[PBEsol] Al2AsBi (R3m): density = 5.162 g/cm³, mean distance to the nearest neighbour = 2.539 Å, lattice constant a = 4.245 Å, lattice constant c = 20.90 Å, mean distance from the Bi site to its 4 nearest neighbours = 2.684 Å